Simulation summary

crystal	symmetry	system	theory	remark	result
Mg4W2O9	C2/c	-	r²SCAN+U	the magnetic order is undecided	largest atomic moment 0.39 μB; magnetisation 0.15 T; lead of parallel spins over the best other order 0.0 meV per magnetic atom
copper indium telluride (Cu<sub>5</sub>InTe<sub>4</sub>)	Cm	-	r²SCAN+rVV10	-	volume 22.9 Å³/atom
tantalum telluride (Ta<sub>3</sub>Te<sub>5</sub>)	P2<sub>1</sub>/m	NM calculation	r²SCAN+rVV10	-	density 8.94 g/cm³; cohesive energy 5.08 eV/atom; states at Fermi level 0.715 per eV per atom
lanthanum nickel oxide (La<sub>3</sub>NiO<sub>4</sub>)	P-3m1	-	r2SCAN	the magnetic order is undecided	largest atomic moment 0.43 μB; size of the spin polarisation at Fermi level 27 %; lead of parallel spins over the best other order -1 meV per magnetic atom
tantalum vanadium chromium boride (Ta<sub>4</sub>V<sub>13</sub>Cr<sub>3</sub>B<sub>16</sub>)	I4/m	substrate: TiN(001)	r2SCAN	-	strain at the best simple match to TiN(001) 22.9 %; smallest cell that fits TiN(001) within 2% 116 Å²
B1 Cu2 N1 O6	C2	-	r²SCAN+U	-	theoretical least direct gap 1.62 eV
niobium silicide (NbSi)	Cmcm	-	the RPA on a reaction (on r²SCAN's orbitals, with some energies from r²SCAN)	from its rivals	energy given off on taking up N2 by the RPA 3.93 eV per molecule
manganese palladium boride (Mn<sub>22</sub>PdB<sub>6</sub>)	Fm-3m	-	r2SCAN	-	density 6.97 g/cm³; energy above competing phases 58 meV/atom; cohesive energy 4.04 eV/atom; states at Fermi level 0.39 per eV per atom
rhombohedral perovskite BiAlO<sub>3</sub>	-	-	optB86b-vdW	-	volume 11.1 Å³/atom
TiVCl4	P2/c	-	r²SCAN+rVV10	the magnetic order is undecided	magnetic moment 0.17 μB/atom
SrV2O5	P212121	-	r²SCAN+U	-	formation energy -2.78 eV/atom
Ba3P4	Fdd2	-	the RPA on formation and cohesion (on r²SCAN's orbitals)	-	formation energy by the RPA -1.12 eV per atom; cohesive energy by the RPA 3.80 eV per atom